{"formula": "GaB3N3As", "sg": "P3m1", "xc": "PET-OMAD-S (machine-learned potential)", "energy of formation [eV/atom]": -0.3}
{"formula": "orthorhombic Ti₃Zn₂Cd", "sg": "Cmmm, no. 65", "xc": "GGA-PBEsol", "volume [Å³/atom]": 16}
{"formula": "rock salt TiN", "sg": "Fm3̄m, no. 225", "case": "+2% (111) biaxial strain, out-of-plane dimension fixed", "xc": "MEAM (force field)", "energy relative to the unstrained cell [meV/atom]": 17.11, "mean in-plane stress, positive in tension [GPa]": 13.67}
{"formula": "orthorhombic Ge₃Si", "sg": "Pmma, no. 51", "case": "-1.5% (010) biaxial strain", "xc": "rSCAN", "energy relative to the unstrained cell [meV/atom]": 5.909, "mean in-plane stress, positive in tension [GPa]": -2.903}
{"formula": "tetragonal Al₂S₂Te", "sg": "I4₁md, no. 109", "xc": "r2SCAN+D4", "volume [Å³/atom]": 25}
{"formula": "monoclinic In₅Al₃N₈", "sg": "Cm, no. 8", "xc": "BEEF-vdW", "calculated band gap [eV]": 0.5}
{"formula": "RbBa2TaO5", "sg": "Immm", "case": "+1.6% biaxial strain in the (010) plane, other dimensions held", "xc": "GW (G₀W₀@HSE06)", "calculated smallest direct gap [eV]": 4.932}
{"formula": "AuAg3", "sg": "I4/mmm", "case": "-3% biaxial strain in the (001) plane", "xc": "r²SCAN", "volume [Å³/atom]": 17}